{"formula": "AlIr2Zn", "sg": "P4/mmm, No. 123", "case": "Ag on the Ir site, 1 in 16", "xc": "HSE06", "remark": "doubtful: it includes the strain energy of another functional's geometry", "substitution energy [eV]": 1.43}